Calculated properties

MoRu2Ni (P4/mmm), neutral Ni vacancy, 32-atom cell by r²SCAN -> density of states within about 0.4 eV of the Fermi energy 0.829 states/eV per atom
LaIr (P63/mmc), (10-10) surface, 3.8 Å film by TM (remark: doubtful: it includes the strain energy of another functional's geometry) -> surface energy σ 1.27 J/m²
La3Sb (Pm-3m) by SG4 -> density of states within about 0.4 eV of the Fermi energy 1.188 states/eV per atom
Pd4ScAs2 (#136) by r²SCAN -> density of states within about 0.4 eV of the Fermi energy 0.554 states/eV per atom
Co8MoTaTi2 (#25) by v2-sregTM -> density of states within about 0.4 eV of the Fermi energy 1.411 states/eV per atom, spin polarization ratio near the Fermi energy -19.47 %, maximum spin magnetic moment on a single atom 0.650 μ_B
ZrSnTe4 (Imma), (110) surface, 5.6 Å film by r²SCAN+SOC (remark: doubtful: it includes the strain energy of another functional's geometry) -> surface energy σ 0.25 J/m²
Al5InP4Sb2 (#1), point defect Te_P (site 2 of 4), on 1 of 12 sublattice sites by HSE06 (remark: doubtful: it includes the strain energy of another functional's geometry) -> ΔE_sub 1.31 eV
Al4CoSc2Ge2 (#139), point defect In_Ge, on 1 of 8 sublattice sites by HSE06 -> ΔE_sub 1.06 eV
CsO4Br (#141), (001) surface plane, 18.5 Å thick by r²SCAN -> electron affinity (EA) 3.39 eV
NiLa2Ba2Te2O12 (#148) by PBEsol+DMFT -> maximum long-time d-shell magnetic moment in the paramagnetic phase 1.858 μ_B, max. d-shell μ_inst 1.900 μ_B
Ga2ZnPdLa (#119), (100) surface plane, 6.5 Å thick by HSE12s -> density of states within about 0.2 eV of the Fermi energy 0.541 states/eV per atom
RaFAt (#129), (101) surface plane, 8.3 Å thick by HSE06 -> computed bandgap 3.24 eV
HgZnS2 (R3m), (11-20) surface, 4.0 Å film by HSE06 -> computed bandgap 2.89 eV
AlWTaTi, (110) film, film thickness ~12 Å by HSE06 -> work function 4.91 eV
CuClI (P-1) by SevenNet-0 (machine-learned potential) -> lowest zone-center optical phonon frequency (negative if imaginary) 20.04 cm⁻¹
Zn2SeTe (#8) by MACE-MPA-0+D3(BJ) (machine-learned potential) (remark: without LO-TO splitting) -> highest-frequency Γ mode without LO–TO splitting 214 cm⁻¹
Al2RhRu2Ta (#99), neutral point defect V_Ru (site 3 of 4), 48-atom host supercell, chemical potentials taken from the elemental phases by r²SCAN (remark: doubtful) -> formation energy 1.70 eV
MgLaCu2Ga2 (C2/m) by r²SCAN+SOC -> density of states within about 0.4 eV of the Fermi energy 0.531 states/eV per atom
Zn3Pt2Pd2Sc2 (#8) by PET-OMat-S (machine-learned potential) -> transverse elastic wave velocity in the polycrystal 1.989 km/s, elastic Debye temperature θ_D 264.6 K
Al2Ba3Ge2 (#71), (100) surface plane, 8.6 Å thick by r²SCAN -> mean nearest-neighbour distance 2.909 Å, slab thickness d between the centres of the outermost atoms 7.368 Å, minimum nearest-neighbour distance 2.446 Å
LaAgF4 (P4/mmm), (101) surface, 6.6 Å film by HSE06 -> computed direct band gap 4.935 eV
Ag2Ca3Ge4 (#12) by PBEsol -> density of states within about 0.4 eV of the Fermi energy 0.392 states/eV per atom
SnRu6Hf5 (#71), (001) surface plane, 6.8 Å thick by PBEsol -> work function 4.58 eV
Ni4Pt2Mn (#2) by r²SCAN -> cell volume per atom 12.6 Å³ per atom